DFT results

We ran PBE0-D3(BJ)//ωB97X-D3(BJ) on the gas-phase ion-pair formation e⁻ + SeOBr → SeBr⁺ + O⁻ + e⁻ (remark: not checked against measurements) and found that its thermochemical threshold energy at 0 K is 11.54 eV.